According to PBE, K2(NH3)H2 (Cm) has a cell volume per atom of 15.9 Å³/atom.

At the r²SCAN level, Li2TiGeO5 (Pmn21) shows a cell volume per atom of 10.7 Å³/atom.